Computed values

Compound; System; Method; Remark; Quadrupole coupling C_Q of ¹⁷O [MHz]
amorphous In-Ga-Zn oxide (In:Ga:Zn = 5:1:3); "O atom (bonded to 1 Ga and 2 Zn; 3.34 Å from the defect) at an O vacancy (charge +2; the missing O was bonded to 1 In, 1 Ga and 2 Zn; nearest metals Zn at 2.0 Å, Zn at 2.3 Å, In at 2.6 Å, Ga at 2.9 Å and Ga at 3.2 Å)"; LAK on r2SCAN geometries; "such values missed their lab check; a learned potential made the glass; includes a lasting rearrangement of the glass"; 3.38